Simulation summary

Crystal & Symmetry & Case & Theory & Remark & Result \\
\hline
reaction Ru(EtCp)2(g) + AlH3(N(CH3)3)(g) → RuAl(s) + 3/2 CH3CCH(g) + 23/4 C2H4(g) + HCN(g) & - & - & RPBE//rev-vdW-DF2 & this method missed its lab check, putting depositions too far uphill & electronic reaction energy 3.97 eV; reaction free energy with each gas at 1 bar (200 °C) -1.55 eV; reaction free energy with each gas at 1 bar (300 °C) -2.62 eV; reaction free energy with each gas at 1 bar (400 °C) -3.68 eV \\
low quartz (SiO$_2$) & - & V$_{Si}$–V$_{O}$, ground-state structure at each charge state q & HSE06 & not checked against measurements & transition level above valence band (0/-1) 3.69 eV \\
Ge–O bond cleavage in Ge(OH)$_3$-OSiH$_3$, a cluster model of oxidized SiGe, via acidic hydrolysis with H$_3$O⁺ in aqueous solution & - & 1 extra explicit H2O, etchant concentration 1 mol/L, stepwise via adduct & ωB97M-V/SMD//B3LYP-D4 & this method missed its lab check; with so few waters the separated reactants lie too high, so the etchant seems too reactive & Gibbs energy of the reactant complex relative to the separated reactants (25 °C) 24.3 kJ/mol; Gibbs energy of the first intermediate relative to the separated reactants (adduct, 25 °C) 57.8 kJ/mol; Gibbs energy of the second intermediate relative to the separated reactants (adduct, 25 °C) 41.2 kJ/mol; Gibbs energy of the third transition state relative to the separated reactants (Ge-O breaks and H transfer, 25 °C) 50.3 kJ/mol; Gibbs energy of the product complex relative to the separated reactants (25 °C) 40.6 kJ/mol \\
aqueous equilibrium [Cd(C6H6O7)(H2O)3] + 2 H2O ⇌ [Cd(C6H5O7)(H2O)5]⁻ + H⁺ & - & ligand, in any protonation state: citrate & LC-ωPBE-D3(BJ)/SMD//B3LYP-D4 with no outer waters and a literature proton hydration energy & the same calculation in ωB97M-V/SMD missed its lab check; the method's mean absolute error on like measurements is 4.1 log units & pKa at 25 °C 10.7 \\
amorphous In-Ga-O with In:Ga = 1:5 & - & O atom (neighbours Ga at 1.84 Å (which has 4 O), In at 2.13 Å (5 O), In at 2.18 Å (6 O); 2.51 Å from the defect) at an O vacancy (charge 0; the missing O was bonded to 1 In and 2 Ga; nearest metals Ga at 1.5 Å, Ga at 1.7 Å, In at 2.2 Å, Ga at 3.5 Å and Ga at 3.6 Å) & r²SCAN with half a core hole & such values missed their lab check; a learned potential made the glass & shift of the onset of the O K-edge absorption (relative to the same atom without the defect) -0.64 eV; shift of the centroid of the O K-edge absorption (relative to the same atom without the defect) -0.28 eV \\
Ga(C$_2$H$_5$)(NH$_2$)$_2$···NH$_3$ precursor complex on the gas-phase protolysis pathway to Ga(NH$_2$)$_3$ + C$_2$H$_6$ & - & calculated as a singlet & ωB97X-D3(BJ) & - & Ga-C distance (bond that the reaction breaks) 1.98 Å; Ga-C Mayer bond order (bond that the reaction breaks) 1.01; H-N distance (bond that the reaction breaks) 1.01 Å; H-N Mayer bond order (bond that the reaction breaks) 0.97; Ga-N distance (bond that the reaction forms) 2.17 Å; Ga-N Mayer bond order (bond that the reaction forms) 0.40 \\
4H-SiC & P63mc & interstitial Rh, 4H polytype, charge +2, spin 1/2, about Cs symmetry, nucleus: Si with 4 C at 1.87 to 1.89 Å, 3.74 Å from the atom with the most spin & PBEsol on HSE06 geometries & - & net spin on the atom (in its Voronoi cell) 0.018 electrons \\
gas-phase ligand exchange between NbBr$_5$ and SiH$_2$Cl$_2$ to form NbHBr$_4$ and SiHBrCl$_2$ & - & - & transition-state theory with Eckart tunneling on PW6B95-D3(BJ)//ωB97X-D3(BJ) & not checked against measurements & log10 of the rate constant in cm³ molecule⁻¹ s⁻¹ (100 °C, high-pressure limit) -23.0; log10 of the rate constant in cm³ molecule⁻¹ s⁻¹ (200 °C, high-pressure limit) -21.4; log10 of the rate constant in cm³ molecule⁻¹ s⁻¹ (300 °C, high-pressure limit) -20.4; log10 of the rate constant in cm³ molecule⁻¹ s⁻¹ (400 °C, high-pressure limit) -19.6 \\
amorphous SiO$_2$ with an amorphous Hf$_{0.5}$Zr$_{0.5}$O$_2$ overlayer & - & Hf atom (bonded to 6 O at 2.02 to 2.22 Å and 1 H at 2.20 Å; bonded to the added H; 3.4 Å into the amorphous Hf0.5Zr0.5O2 from the interface) at interstitial H (charge -2; spin moment 1 μB; 4.5 Å into the amorphous Hf0.5Zr0.5O2 from the interface) in a stack & HSE06 ΔSCF & atoms' shifts narrowly missed their lab check; one small model of the interface; the mean of any spin-split line; includes a wider rearrangement of the stack; includes a move of the unpaired electrons, which photoemission may not show; the frozen core made Hf's shifts 21% too large in test molecules & core-level Hf 4f binding-energy shift (relative to the mean line inside the amorphous Hf0.5Zr0.5O2 without the defect) -1.16 eV \\
amorphous In-Zn-O with In:Zn = 1:1 & - & hydroxyl's O at an O vacancy holding two H (charge +2) & r²SCAN & such values missed their lab check; a learned potential made the glass; some sites aren't minima in HSE06; some sites include a lasting rearrangement of the glass & size of the quadrupole coupling C_Q of ¹⁷O (mean over 7 sites) 4.56 MHz; size of the quadrupole coupling C_Q of ¹⁷O (lowest of 7 sites) 3.70 MHz; size of the quadrupole coupling C_Q of ¹⁷O (highest of 7 sites) 5.76 MHz; scatter (1σ) of the size of the quadrupole coupling C_Q of ¹⁷O (over 7 sites) 0.83 MHz \\
TiSi & #62 & free-standing [100] NW (diameter 1.02 nm), periodic Ti$_{18}$Si$_{18}$ cell of 36 atoms, current parallel to the wire, at 300 K & PBEsol on rescaled r²SCAN geometries & not checked against measurements; functionals differ widely on its moments & ballistic conductance (Fermi level shifted by -0.2 eV) 3.04 G₀; ballistic conductance (Fermi level shifted by -0.1 eV) 2.17 G₀; ballistic conductance (Fermi level shifted by +0.1 eV) 1.75 G₀; ballistic conductance (Fermi level shifted by +0.2 eV) 2.02 G₀ \\
an O vacancy near the interface of HfO2 on Ge(001) & - & 0.4 Å into the amorphous HfO2 from interface 1, the upper (001) face of Ge against HfO2, total charge +2, reaction: H in the O vacancy + H on a nearby anion → the vacancy + H2 & HISS & one path at one site in one model; not checked against measurements & forward barrier 1.74 eV \\